Simulation summary

formula & space group & system & theory & total magnetization of the cell [μ_B] & maximum atom-resolved spin moment [μ_B] \\
\hline
tetragonal K$_{3}$CrO$_{8}$ & No. 121 & Cs substituting for K (12-fold site), 1/6 substitution & LDA+U & 2 & 1.246 \\